HfRhGa [P-62m] by DFT-r2SCAN -> n(Ga 4p) per atom summed over filled states 2.3, DOS-weighted average of E − E$_F$ over occupied Ga 4p states -3.03 eV
Cr2NiPt6 [Fmmm] by DFT-r2SCAN -> shortest Cr–Pt distance 2.64 angstrom, shortest Ni–Pt distance 2.64 angstrom
Li$_2$MgPdO$_4$ [P2/m] by DFT-r2SCAN -> Bader volume averaged over Li sites 3.0 Å^3, Bader volume averaged over Mg sites 4.3 Å^3, Bader volume averaged over Pd sites 10.8 Å^3, Bader volume averaged over O sites 13.0 Å^3
MgCuSn$_2$As$_4$ [I-4] by r2SCAN+rVV10 -> shortest Cu–As distance 2.36 angstrom, shortest Mg–As distance 2.59 angstrom, shortest Sn–As distance 2.62 angstrom
GdZrSb [I4/mmm] by r2SCAN+rVV10 -> density of states at the Fermi level 0.61 per eV per atom
NiP$_2$TeO$_8$ [P-1] by r2SCAN+U -> bulk-to-shear modulus ratio 0.95, compressional wave velocity 3.65 km/s, v$_t$ 2.42 km/s, average sound speed v$_{avg}$ 2.64 km/s, θ$_{Debye}$ 332 K, minimal lattice thermal conductivity (k$_{min}$) 0.84 W m⁻¹ K⁻¹
Rb$_2$PtSe$_2$ [Immm] by r2SCAN+rVV10 -> conduction-band effective mass 0.66 mₑ
Bi$_2$SbTe$_3$ [P-3m1] by r2SCAN+rVV10 -> average Bader charge of Bi 0.40 e, average Bader charge of Sb 0.60 e, average Bader charge of Te -0.47 e